amorphous 1:4:1 indium-gallium-zinc oxide, Ga atom (neighbours O at 1.89, 1.94, 2.04 and 2.06 Å; H at 1.59 Å; nearest metal Ga at 3.06 Å; 1.59 Å from the defect) at an O vacancy holding one H (charge +1; as H on metal; the missing O was bonded to 1 In and 2 Ga; nearest metals Ga at 2.0 Å, In at 2.1 Å, Ga at 2.2 Å, Ga at 3.1 Å and In at 3.6 Å) by HSE06 on r2SCAN geometries (remark: such values missed their lab check; a learned potential made the glass) => ⁷¹Ga quadrupolar coupling constant C_Q -23.8 MHz, quadrupole asymmetry parameter η 0.88
amorphous indium-gallium oxide (1:5 In:Ga), Ga atom (bonded to 5 O at 1.86 to 2.21 Å), defect-free quenched configuration #8 by DFT-r2SCAN (remark: such values missed their lab check; a learned potential made the glass) => ⁷¹Ga quadrupolar coupling constant C_Q -24.4 MHz, quadrupole asymmetry parameter η 0.88
amorphous 3:2:1 indium-gallium-zinc oxide, Ga atom (bonded to 4 O; 3.26 Å from the defect) at an O vacancy holding two H (charge 0; as two H on metals; the missing O was bonded to 2 In, 1 Ga and 1 Zn; nearest metals Zn at 1.7 Å, Ga at 2.0 Å, In at 2.8 Å, In at 2.8 Å and In at 3.2 Å) by HSE06 on r2SCAN geometries (remark: such values missed their lab check; a learned potential made the glass; includes a lasting rearrangement of the glass) => ⁷¹Ga quadrupolar coupling constant C_Q -20.1 MHz
amorphous gallium-zinc oxide (5:1 Ga:Zn), Ga atom (bonded to 5 O; to 4 O without the defect; 3.84 Å from the defect) at an O vacancy (charge +2; the missing O was bonded to 3 Ga; nearest metals Ga at 1.8 Å, Ga at 1.9 Å, Ga at 2.6 Å, Ga at 3.2 Å and Ga at 3.3 Å) by LAK on r2SCAN geometries (remark: such values missed their lab check; a learned potential made the glass; includes a lasting rearrangement of the glass) => ⁷¹Ga quadrupolar coupling constant C_Q 28.2 MHz
amorphous gallium-zinc oxide (2:1 Ga:Zn), Ga atom (bonded to 4 O; 3.21 Å from the defect) at an O vacancy with one H 3.0 Å away (charge -1; as H on metal; the missing O was bonded to 2 Ga and 2 Zn; the metals nearest to the vacant site are Ga at 1.1 Å, Ga at 1.7 Å, Zn at 2.5 Å, Ga at 3.2 Å and Zn at 3.4 Å) by LAK on r2SCAN geometries (remark: such values missed their lab check; a learned potential made the glass; metals trap two of the electrons; includes a lasting rearrangement of the glass) => ⁷¹Ga quadrupolar coupling constant C_Q 14.5 MHz
amorphous Ga2O3, Ga atom (bonded to 4 O; 3.52 Å from the defect) at an O vacancy with one H 2.9 Å away (charge -1; as H on metal; the missing O was bonded to 3 Ga; the metals nearest to the vacant site are Ga at 1.3 Å, Ga at 1.6 Å, Ga at 2.6 Å, Ga at 3.5 Å and Ga at 3.5 Å) by LAK on r2SCAN geometries (remark: such values missed their lab check; a learned potential made the glass; metals trap two of the electrons) => ⁷¹Ga quadrupolar coupling constant C_Q -21.2 MHz
amorphous phase of InGaZnO4 (3 K/ps quench), Ga atom (bonded to 5 O; 3.49 Å from the defect) at an O vacancy with one H 2.9 Å away (charge -1; as H on metal; the missing O was bonded to 3 In; the metals nearest to the vacant site are In at 1.9 Å, In at 1.9 Å, In at 2.0 Å, Zn at 2.9 Å and Ga at 3.5 Å) by DFT-r2SCAN (remark: such values missed their lab check; a learned potential made the glass; metals trap two of the electrons, and in HSE06 such forms are almost never as stable as charge +1; includes a lasting rearrangement of the glass) => ⁷¹Ga quadrupolar coupling constant C_Q -21.1 MHz, quadrupole asymmetry parameter η 0.69
amorphous 2:3:1 indium-gallium-zinc oxide, Ga atom (bonded to 4 O; to 5 O without the defect; 3.83 Å from the defect) at an O vacancy (charge +2; the missing O was bonded to 1 In, 1 Ga and 1 Zn; nearest metals Zn at 1.7 Å, Ga at 1.9 Å, In at 2.3 Å, Ga at 3.5 Å and Ga at 3.8 Å) by DFT-r2SCAN (remark: such values missed their lab check; a learned potential made the glass) => ⁷¹Ga quadrupolar coupling constant C_Q 22.4 MHz, quadrupole asymmetry parameter η 0.24